DFT results

With r2SCAN meta-GGA, we obtain for a neutral P interstitial in Ga3BP4 [Amm2] (32-atom cell, from the pure elements) a defect formation energy of 1.20 eV.